Nd2W3O12 (C2/c) was studied in HSE06 (remark: 4f levels left out), where its theoretical band gap equals 5.3 eV.

Bi7Ga16TaS32 (I4) was studied in r2SCANh, where its theoretical band gap equals 1.8 eV.

Within DD-r2SCANH, the cesium erbium tungsten oxide CsErW$_{2}$O$_{8}$ (C2/c, no. 15) (remark: 4f levels left out) is found to have a theoretical band gap of 5.8 eV.

Within QSGW, phosphorus(V) fluoride (P6$_{3}$/mmc, no. 194) is found to have a theoretical band gap of 15.7 eV.

BaSb$_{2}$Se$_{4}$ (P2$_{1}$/c, no. 14) was studied in HSE06, where its theoretical band gap equals 1.7 eV.

Within HSE06, the strontium hafnium oxide Sr$_{6}$HfO$_{8}$ (Fm$\bar{3}$m, no. 225) is found to have a theoretical band gap of 5.1 eV.

D024 ThPd$_{3}$ was studied in r2SCAN, where its theoretical band gap equals 0.0 eV.

Experiment gives Sc2O3 (cubic, Ia-3) a band gap of 6.0 eV. bixbyite scandium(III) oxide (ISPIN = 1) was studied in HSE06, where its theoretical band gap equals 5.7 eV.